ScPt2In7 (I4/mmm) was studied in r2SCAN, where its crystallographic density D<sub>x</sub> equals 9.29 g cm⁻³, its decomposition energy (negative if stable) equals -6 meV per atom, its atomisation energy per atom equals 3.75 eV atom⁻¹ and its electronic DOS g(E<sub>F</sub>) equals 0.29 per eV per atom.
cubic ZnGa<sub>3</sub>(111) (Pm-3m) was studied in r2SCAN (remark: on (111), next to Ga and Zn), where its r2SCAN dissociative adsorption energy of NH<sub>3</sub> (adjacent fragments) equals -0.24 eV.
rhombohedral MgZrN<sub>2</sub> (R-3m) was studied in HSE06, where its average volume per atom equals 11 Å³ per atom.
orthorhombic Sc<sub>5</sub>Hf<sub>5</sub>Si<sub>6</sub> (Amm2) was studied in r²SCAN+rVV10, where its crystallographic density D<sub>x</sub> equals 7.22 g cm⁻³, its atomisation energy per atom equals 6.02 eV atom⁻¹ and its electronic DOS g(E<sub>F</sub>) equals 0.361 per eV per atom.
triclinic PbMg<sub>4</sub>Fe<sub>3</sub>P<sub>16</sub>O<sub>48</sub> (P-1) was studied in r²SCAN+U, where its shear modulus μ equals 38 GPa and its elastic modulus equals 95 GPa.
trigonal Fe<sub>2</sub>Co<sub>3</sub>Ge (P-3m1) was studied in r2SCAN, where its mean energy for a set of vacant lattice sites equals 1.15 eV.
cubic SrVO<sub>3</sub>(001) (Pm-3m) was studied in r2SCAN, where its r2SCAN E<sub>ads</sub>(H<sub>2</sub>, molecular) equals -0.11 eV.
Within r²SCAN+rVV10, the (011) surface of monoclinic FeAsO4 (P21/c) (remark: about 0.6 eV less on a face of like energy) is found to have an EA (semi-local DFT) of 6.24 eV and an ionisation energy I at the semilocal level of 8.42 eV.
double perovskite strontium copper tellurate was studied in r²SCAN+rVV10, where its enthalpy of formation equals -2.1 eV atom⁻¹.
Ti6AlC4 (Cmcm) was studied in r2SCAN, where its energy cost of the most favourable interchange of two atoms of different species equals 3.19 eV.
A neutral vacant Ni site in L10 FeNi (P4/mmm) (Ni-rich) was studied in r2SCAN, where its formation energy E<sub>f</sub> equals 2.0 eV.
Measurements on FeO2H (Cmcm) find a density of 4.09 g/cm³ (lepidocrocite (γ), printed as specific gravity). Within r²SCAN+U, lepidocrocite (ferric oxyhydroxide) (Cmcm) is found to have a crystallographic density D<sub>x</sub> of 4.19 g cm⁻³ and a decomposition energy (negative if stable) of 60 meV per atom.
Within r2SCAN, hexagonal Ti<sub>2</sub>Fe<sub>3</sub>Si (P6<sub>3</sub>/mmc) is found to have a shear modulus μ of 113 GPa and an elastic modulus of 274 GPa.
tetragonal YCuAs<sub>2</sub> (P4/nmm) (no spin) was studied in r2SCAN, where its enthalpy of formation equals -0.9 eV atom⁻¹.
tetragonal KPd<sub>6</sub>Se<sub>2</sub> (P4/mmm) was studied in r2SCAN, where its shear modulus μ equals 22 GPa and its elastic modulus equals 60 GPa.
Within RPA, on RPBE's structures, orthorhombic YPtCu(130) (Cmcm) is found to have a RPA adsorption energy of OH of -1.19 eV, a ΔE_O* (RPA) of -1.42 eV and a ΔE_O* − ΔE_OH* at the RPA level of -0.24 eV.
orthorhombic Bi<sub>11</sub>In<sub>20</sub>SbSe<sub>48</sub> (F222) was studied in HSEsol, where its calculated electronic band gap equals 1.8 eV.
tetragonal ZrMoN (P4/nmm) was studied in the RPA on formation and cohesion (on r²SCAN's orbitals) (remark: from hcp Zr), where its RPA-calculated E<sub>form</sub> equals -1.20 eV atom⁻¹.
Lu2IrIn (P4/mmm) was studied in r²SCAN+rVV10, where its magnetic moment equals 0.0 μ_B/atom.
Within r2SCAN, monoclinic TiVMoTe<sub>4</sub> (Cm) is found to have a maximum magnetic moment on an individual atom of 2.36 μB, a magnetisation μ<sub>0M</sub> of 0.00 T and an energy change from FM to the most stable non-FM ordering of -53 meV per magnetic atom.
rhombohedral Sb<sub>4</sub>As<sub>3</sub> (R-3m) (no spin) was studied in r²SCAN+rVV10, where its average volume per atom equals 27 Å³ per atom.
Within rev-vdW-DF2, LaAsSe4 (P-1) is found to have a crystallographic density D<sub>x</sub> of 5.15 g cm⁻³ and a decomposition energy (negative if stable) of 169 meV per atom.
orthorhombic Ba<sub>3</sub>Pt(010) (Cmmm) was studied in r2SCAN, where its surface energy σ equals 0.2 J m-2.
orthorhombic Sc<sub>2</sub>SeS<sub>2</sub> (Fddd) was studied in r²SCAN+rVV10, where its enthalpy of formation equals -2.1 eV atom⁻¹.